{"compound": "W2Fe3P", "space_group": "P63/mmc", "method": "PET-OMat-S (machine-learned potential)", "volume [Å³ per atom]": 12}
{"compound": "PbCd2ZnSe4", "space_group": "Pm", "method": "SevenNet-l3i5 (machine-learned potential)", "volume [Å³ per atom]": 30}
{"compound": "Co9ZnGa2", "space_group": "P4/mmm", "system": "-1.5% biaxial strain in the (001) plane", "method": "CHGNet 0.3.0 (machine-learned potential)", "volume [Å³ per atom]": 11}
{"compound": "VBPO", "space_group": "P4/nmm", "method": "r²SCAN", "volume [Å³ per atom]": 13}